Formula & Case & Theory & Remark & Result \\
\hline
bare Ru(0001) & reaction Ru(EtCp)(NC4H4) → Ru(EtCp)* + NC4H4* (Ru(EtCp)(NC4H4) = (ethylcyclopentadienyl)(pyrrolyl)ruthenium) at a full inhibitor layer of (dimethylamino)trimethylsilane (bound by SiMe3(NMe2) → SiC5H14N* + ½ H2; 1.9 per nm²), less one molecule per cell,, 1.57 nm² cell & optB88-vdW//r2SCAN+rVV10 & not checked against measurements & ΔE_rxn (separated reactants → adsorbed products) -2.41 eV \\
protonation of adsorbed acac by H₂O* to form Hacac* and OH* on Mo(111) & Hacac: acetylacetone (enol), acac: acetylacetonate & RPBE//rev-vdW-DF2 & not checked against measurements & reaction energy relative to isolated adsorbed species, without coadsorbate interactions 0.13 eV \\